DFT results

Within PBE+D3, a sheet of AuInSe2 (space group R3m) (1 layer) is found to have a DOS near EF (about ±0.2 eV) of 0.088 states/eV per atom.
Cd replacing Cu (Cd_Cu) in Br2CuLi (space group Pmn21) (12.5% Cd) was studied in DFT (PBEsol), where its lattice parameter a equals 4.078 Å, its unit-cell parameter b equals 6.969 Å, its c equals 6.697 Å, its ⟨dNN⟩ (dopant site, 4-fold coordination) equals 2.858 Å and its ΔV_atom/V_atom equals 4.003 %.
P substituting for S (site 4 of 6) in WMo3S6Se2 (space group P3m1) (1 in 18) was studied in PBE+D3(BJ), where its lattice parameter a equals 3.187 Å, its c equals 24.27 Å, its ⟨dNN⟩ (dopant site, 3-fold coordination) equals 2.414 Å and its ΔV_atom/V_atom equals -0.505 %.
A (11-20)-oriented surface of NiPdSi (space group P3m1) (7.9 Å film) was studied in DFT-LDA (remark: doubtful: it includes the strain energy of another functional's geometry), where its surface energy per unit area equals 1.9 J m⁻².
C3Ti2V (space group Immm) was studied in DFT (PBEsol), where its heat of formation equals -0.8 eV per atom.
In2AlAs3 (space group P3m1) was studied in SevenNet-l3i5 (machine-learned potential), where its heat of formation equals -0.3 eV per atom.
An ultrathin sheet of O3Sn2Zn (space group P21/m) (2 layers) was studied in PBE+D3, where its ionisation energy equals 4.2 eV.
A sheet of HfSn3S8 (space group P-3m1) (3 layers) was studied in HSE06@PBE, where its calculated band-gap energy equals 1.7 eV.
The (11-20) surface of InBNP (space group R3m) (8.5 Å film) was studied in DFT (PBE), where its calculated band-gap energy equals 0.2 eV.
A (010)-oriented surface of HfSi4Ti (space group Amm2) (7.2 Å film) was studied in DFT (PBEsol) (remark: doubtful: it includes the strain energy of another functional's geometry), where its surface energy per unit area equals 2.2 J m⁻².
Cs4Pb4Br11Cl (space group Pm) was studied in DFT (PBEsol), where its directional harmonic mean hole mass ⟨1/mh*⟩⁻¹ equals 1.562 m₀ and its energy of mixing ΔE_mix (reference states: CsPbBr3 and CsPbCl3, both in space group Pnma) equals 1.988 meV atom⁻¹.
A (11-20)-oriented surface of Co3Ge2 (space group P-6m2) (7.8 Å film) was studied in DFT (PBEsol), where its magnetization M equals 0.5 Bohr magnetons per atom.
Within PBE0@PBE, the (110) surface of zinc-blende AlAs (space group F-43m) (8.1 Å film) is found to have an E_vac − E_CBM of 3.7 eV. Experiment gives AlAs (zincblende, F-43m) an electron affinity of 3.5 eV (298 K).
S replacing As (S_As) (3-fold site) in a sheet of As2Te3 (12.5% S) was studied in DFT (PBE) (remark: doubtful), where its total magnetization of the cell equals 0.333 μ_B and its largest local spin magnetic moment μ_spin equals 0.069 μ_B.
Within HSE06@PBE, the (001) surface of NaZnF3 (space group Pnma) (10.8 Å film) is found to have a calculated smallest direct gap of 6.184 eV.
The neutral O interstitial (O_i) in Si (space group I41/amd) (under +1% of biaxial strain in the (001) plane, 32-atom cell) was studied in HSE06 hybrid DFT, where its calculated max. energy gap near EF equals 1.114 eV and its calculated HOMO-LUMO gap equals 1.114 eV. As measured, undoped Si (diamond structure, Fd-3m) has a band gap of 1.12 eV.